r2SCAN meta-GGA run on tetragonal SrAg₂Si₂ (P4/nmm, tetragonal) finished: plasma energy = 5.29 eV, √⟨v_F²⟩ = 7.70 ×10⁵ m/s, product of resistivity and mean free path = 14.0 ×10⁻¹⁶ Ω m², minimum unscreened plasma frequency = 4.43 eV, maximum plasma frequency = 5.67 eV, product of bulk resistivity and mean free path (ρ0λ) along the optimal axis = 12.2 ×10⁻¹⁶ Ω m²
r2SCAN meta-GGA run on trigonal lithium vanadium disulfide (LiVS₂) (P3̄m1, trigonal) finished: plasma energy = 0.53 eV, √⟨v_F²⟩ = 1.38 ×10⁵ m/s, product of resistivity and mean free path = 262 ×10⁻¹⁶ Ω m², minimum unscreened plasma frequency = 0.38 eV, maximum plasma frequency = 0.59 eV, product of bulk resistivity and mean free path (ρ0λ) along the optimal axis = 217 ×10⁻¹⁶ Ω m²
r2SCAN meta-GGA run on Nb12Bi3Sb (Pmmm) finished: plasma energy = 2.00 eV, √⟨v_F²⟩ = 2.98 ×10⁵ m/s, product of resistivity and mean free path = 40.0 ×10⁻¹⁶ Ω m², minimum unscreened plasma frequency = 1.94 eV, maximum plasma frequency = 2.09 eV, product of bulk resistivity and mean free path (ρ0λ) along the optimal axis = 38.2 ×10⁻¹⁶ Ω m²
r2SCAN meta-GGA run on tetragonal Ti₃Cu₂ (I4/mmm, tetragonal) finished: plasma energy = 3.83 eV, √⟨v_F²⟩ = 2.64 ×10⁵ m/s, product of resistivity and mean free path = 9.71 ×10⁻¹⁶ Ω m², minimum unscreened plasma frequency = 2.98 eV, maximum plasma frequency = 4.19 eV, product of bulk resistivity and mean free path (ρ0λ) along the optimal axis = 8.00 ×10⁻¹⁶ Ω m²
r2SCAN meta-GGA run on orthorhombic MgZn₂Ga₃ (Cmmm, orthorhombic) finished: plasma energy = 9.64 eV, √⟨v_F²⟩ = 14.1 ×10⁵ m/s, product of resistivity and mean free path = 7.80 ×10⁻¹⁶ Ω m², minimum unscreened plasma frequency = 9.33 eV, maximum plasma frequency = 9.85 eV, product of bulk resistivity and mean free path (ρ0λ) along the optimal axis = 7.42 ×10⁻¹⁶ Ω m²
r2SCAN meta-GGA run on tetragonal LaTiRh (P4/nmm, tetragonal) finished: plasma energy = 4.31 eV, √⟨v_F²⟩ = 3.78 ×10⁵ m/s, product of resistivity and mean free path = 10.4 ×10⁻¹⁶ Ω m², minimum unscreened plasma frequency = 4.08 eV, maximum plasma frequency = 4.75 eV, product of bulk resistivity and mean free path (ρ0λ) along the optimal axis = 8.84 ×10⁻¹⁶ Ω m²
r2SCAN meta-GGA run on orthorhombic Sc₆PdGa₅ (Cmmm, orthorhombic) finished: plasma energy = 2.71 eV, √⟨v_F²⟩ = 3.00 ×10⁵ m/s, product of resistivity and mean free path = 21.9 ×10⁻¹⁶ Ω m², minimum unscreened plasma frequency = 2.18 eV, maximum plasma frequency = 3.12 eV, product of bulk resistivity and mean free path (ρ0λ) along the optimal axis = 15.8 ×10⁻¹⁶ Ω m²
r2SCAN meta-GGA run on tetragonal Mo₅Sb₄ (I4/m, tetragonal) finished: plasma energy = 2.74 eV, √⟨v_F²⟩ = 3.25 ×10⁵ m/s, product of resistivity and mean free path = 22.2 ×10⁻¹⁶ Ω m², minimum unscreened plasma frequency = 2.21 eV, maximum plasma frequency = 3.57 eV, product of bulk resistivity and mean free path (ρ0λ) along the optimal axis = 13.4 ×10⁻¹⁶ Ω m²